First-principles data

Task: estimate the DFT (r2SCAN) result for Hf<sub>3</sub>Rh<sub>2</sub>PdGaAl<sub>2</sub> (Amm2).
Answer: ε<sub>1</sub> at 633 nm 7.5 and imaginary relative permittivity (2nk) at 633 nm 25

Task: estimate the DFT (r2SCAN) result for Ti<sub>2</sub>VAuN (P4/mmm).
Answer: interband imaginary permittivity ε″ at 0.5 eV 41, interband imaginary permittivity ε″ at 0.75 eV 23, interband imaginary permittivity ε″ at 1 eV 19, interband imaginary permittivity ε″ at 1.25 eV 24, interband imaginary permittivity ε″ at 1.5 eV 29 and interband imaginary permittivity ε″ at 2 eV 26